Simulation summary

Task: estimate the B3LYP-D4/C-PCM result for scission of the In-O linkage in In(OH)2(H2O)-OGa(OH)2(H2O), a cluster model for an oxide containing In, Ga, Zn or Sn such as IGZO or ITO, by H3PO4 in water (3 further explicit waters, etchant at 1 mol/L, a path on which the metal first binds the new group) (remark: this method missed its lab check; the metal has fewer neighbors than in many solids, so may react far more easily than its film; the metal may hold too few waters; ωB97M-V's barriers on metals are below measured ones; forms with a further bridge, which can be much lower, were left out).
Answer: Gibbs energy rise at 25 °C (between the two points that set ωB97M-V's barrier) 51.9 kJ/mol

Q: What does B3LYP-D4/C-PCM give for neutral aqueous hydrolysis of Si(OH)F2–GeH3 (a cluster mimicking SiGe) at the Si–Ge bond (3 further explicit waters, in pure water, associative path) (remark: this method missed its lab check; ωB97M-V's barriers for Ge and SiGe are far above those from measured etch rates)?
A: The Gibbs energy rise at 25 °C (between the two points that set ωB97M-V's barrier) is 79.3 kJ/mol.

Q: What does B3LYP-D4/C-PCM give for the aqueous cleavage of the Si-O bond of Si(OSi(OH)3)F2-OSi(OH)3 (a cluster model of SiO2) by acid hydrolysis with H3O⁺ (3 further explicit waters, etchant at 1 mol/L, associative path) (remark: this method missed its lab check; probably too high, as the hydronium must stay beside the bond)?
A: The Gibbs energy rise at 25 °C (between the two points that set ωB97M-V's barrier) is 76.1 kJ/mol.